Computed values

Sn on Ga's site next to interstitial F in wurtzite GaN (P63mc) (in its lowest form at each charge) was studied in DFT-r2SCAN (remark: one charge would lose its carrier to a band; not checked against measurements), where its (0/+1) defect level above the top of the valence band equals -0.30 eV, its dε(+1/0)/dP, referenced to the VBM equals -21 meV/GPa and its pressure coefficient of the depth of the (+1/0) charge transition level below the conduction band edge equals 56 meV/GPa. Within HSE06 + a hydrogenic model with r2SCAN's band mass, interstitial Cu in GaAl3P4 (P-43m) (an ordered alloy) (remark: a lower state may be missing; less sure for a partly filled d or f shell; this method missed its lab check) is found to have a (0/+1) defect level above the top of the valence band of 2.16 eV and a (0/+1) defect level below the bottom of the conduction band of 0.15 eV. K replacing Al (KAl) in AlN (total spin moment of 1 μB in the -1 charge state and 0 μB in the -2 charge state) was studied in DFT-HSE06, where its (-2/-1) defect level above the top of the valence band equals 2.17 eV and its (-2/-1) defect level below the bottom of the conduction band equals 3.42 eV. Within DFT-HSE06, Nb on W's site beside C on S's site in free-standing monolayer 2H-WS2 (remark: such values missed their lab check) is found to have a (-2/-1) defect level above the top of the valence band of 2.49 eV, a (-2/-1) defect level below the bottom of the conduction band of -0.13 eV and an ε(-1/-2) vs. vacuum of -3.62 eV. Within DFT-HSE06, Ag replacing Sb (AgSb) in stibnite Sb2S3 (Pnma, No. 62) (4c Wyckoff site, 6 S neighbors, mean distance 2.84 Å) (remark: a lower state may be missing; less sure for a partly filled d or f shell; a charge may not be stable) is found to have a (-4/-2) defect level above the top of the valence band of 1.68 eV and a (-4/-2) defect level below the bottom of the conduction band of 0.16 eV. Within DFT-HSE06, interstitial Ti (Ti_i) in 1T-HfS2 (remark: a lower state may be missing; a less sure level; less sure for a partly filled d or f shell; this method missed its lab check) is found to have a (+2/+3) defect level above the top of the valence band of 0.94 eV and a (+2/+3) defect level below the bottom of the conduction band of 0.92 eV. Within DFT-HSE06, NO on P's site in free-standing monolayer phosphorene (remark: the carrier is lower when delocalised; such values missed their lab check) is found to have a (-1/0) defect level above the top of the valence band of 2.01 eV, a (-1/0) defect level below the bottom of the conduction band of -0.41 eV and an ε(0/-1) vs. vacuum of -3.45 eV. Within DD-RSH-CAM, Bi replacing S (BiS) in ordered GeSe0.25S0.75 (P-1, No. 2) (ordered compound, not a random alloy, Wyckoff site 2i, 3 × Ge at d_avg = 2.43 Å) (remark: may be too deep; spin-orbit coupling matters here, and is left out; a charge may not be stable; this method missed its lab check) is found to have a (0/+1) defect level above the top of the valence band of 0.32 eV, a (0/+1) defect level below the bottom of the conduction band of 1.25 eV, a (-1/0) defect level above the top of the valence band of 0.54 eV and a (-1/0) defect level below the bottom of the conduction band of 1.03 eV. Interstitial Mo (Mo_i) in rhombohedral LaAlO3 was studied in DFT-HSE06 (remark: a lower state may be missing; less sure for a partly filled d or f shell; r2SCAN misplaces the host's 4f levels; the host's gap may be too narrow; this method missed its lab check), where its (+1/+2) defect level above the top of the valence band equals 3.10 eV, its (+1/+2) defect level below the bottom of the conduction band equals 2.38 eV, its (0/+1) defect level above the top of the valence band equals 3.78 eV, its (0/+1) defect level below the bottom of the conduction band equals 1.70 eV, its (-1/0) defect level above the top of the valence band equals 4.71 eV and its (-1/0) defect level below the bottom of the conduction band equals 0.77 eV. Within HSE06 on r2SCAN geometries, an extra Co atom in amorphous La2O3 (mean over cells' lowest sites) (remark: not checked against measurements; a learned potential made the glass; this method may prefer other sites) is found to have a (+1/+2) defect level above the top of the valence band of 2.46 eV. Ga on the As site next to Si replacing As (GaAs–SiAs) in GaAs (lowest formation energy configuration for each q) was studied in DFT-r2SCAN (remark: the spin is unsure; one charge would lose its carrier to a band), where its (0/+1) defect level above the top of the valence band equals -0.01 eV, its dε(+1/0)/dP, referenced to the VBM equals -8 meV/GPa and its pressure coefficient of the depth of the (+1/0) charge transition level below the conduction band edge equals 119 meV/GPa. Within DFT-HSE06, Sn replacing Mg (SnMg) in ordered Mg0.125Zn0.875Se (F-43m, No. 216) (ordered alloy) (remark: the host's gap may be too narrow) is found to have a (+1/+2) defect level above the top of the valence band of 1.43 eV, a (+1/+2) defect level below the bottom of the conduction band of 1.06 eV, a (0/+1) defect level above the top of the valence band of 1.76 eV and a (0/+1) defect level below the bottom of the conduction band of 0.73 eV.